Simulation summary

revPBE run on GaAlS3 (C2/m, #12) finished: calculated band gap = 0.99 eV
B3LYP run on GaAl2As3 (Cm, #8), neutral As monovacancy (V_{As}) (site 1 of 6), 36-atom simulation cell finished: calculated largest E_g near the Fermi energy = 1.015 eV, calculated occupied-unoccupied gap = 0.000 eV
r²SCAN run on Cu2Al3 (P-1), neutral Cu vacancy, 35-atom cell finished: density of states N(E) averaged over approximately E_F ± 0.4 eV = 0.317 states/eV per atom
MS2 run on ZrSnS4 (Imma), neutral Sn-on-S antisite (next to 2 Sn and 1 Zr), 24-atom cell, from the pure elements (remark: doubtful: it includes the strain energy of another functional's geometry) finished: energy of formation = 0.58 eV